First-principles data

Within r2SCAN+rVV10, hexagonal Ta2AlC(0001) grown on tetragonal MnIr(101) is found to have a work of separation (WoS) of 5.68 J m-2, a shortest nearest-neighbour distance across the interface of 2.52 angstrom and a ΔΦ (Ta2AlC relative to MnIr) of 0.12 eV. NiAl(110) in contact with LaOCl(001) was studied in r2SCAN+rVV10 with HSE06 band edges, where its barrier height Φ_Bn equals 2.22 eV. InP(001) with a Lu overlayer was studied in r2SCAN meta-GGA, where its energy per unit interface area equals -2.76 J m-2. the amorphous SiO2/largely crystalline HfO2 stack with an Cs–Te oxide layer, 50% Cs and 50% Te was studied in r2SCAN meta-GGA (remark: a learned potential made the glass), where its V_t shift equals -1.445 V, its added stack thickness Δt equals 3.828 angstrom and its formation energy per cation from the crystalline oxide equals -1.342 eV.